B substituting for Si at the (011) twin boundary in MnP-type NiSi, one solute atom per 0.66 nm² by PBEsol (remark: not checked against measurements) => E_seg,min (from a substitutional site in bulk NiSi, negative if bound) -0.20 eV